* Au3Nb13 in Pmmm, V_Nb[0] defect (site 4 of 6), 32-atom cell, Nb-rich growth conditions: r2SCAN+rVV10 formation enthalpy 3.07 eV
* Ti2NbC2N in I4mm: DFT (PBEsol) average volume per atom 10.1 Å³/atom
* Nb4V2C3 in P31m, (10-10) surface, 18.2 Å film: r2SCAN+rVV10 surface energy γ 3.48 J/m²
* TlNa2As in P21/m, (010) face, 11.3 Å thick: DFT (PBEsol) surface energy γ 0.40 J/m²
* AlMo2C in R3m: r2SCAN+rVV10 mean density of states in a window of roughly ±0.4 eV centred on EF 0.553 states/eV per atom
* Pd4Ti in I4/m, (110) face, 4.4 Å thick: r2SCAN meta-GGA mean density of states in a window of roughly ±0.2 eV centred on EF 0.961 states/eV per atom
* IrZrAs in P31m: MS-B86bl (remark: doubtful: the average over energy may be far from the value at the Fermi level itself, and can even change the other way) mean density of states in a window of roughly ±0.4 eV centred on EF 0.587 states/eV per atom
* Ta2Mn2O7 in C2/m, (110) face, 10.5 Å thick: r2SCAN meta-GGA (remark: not the ground state) surface energy γ 0.71 J/m²